1. Fe2BeSi (I4/mmm), (001) surface: DFT-r2SCAN surface energy 2.43 J/m²